Task: estimate the r2SCAN result for Sn3InC3N in Pm, #6.
Answer: ΔEf 0.51 eV per atom

Task: estimate the PBEsol result for Au3Pt in P4/mmm, #123 (with the lattice vectors of NiAu3).
Answer: density of states N(E) averaged over approximately EF ± 0.2 eV 0.335 states/eV per atom and average electron speed at the Fermi level 9.259 10⁵ m/s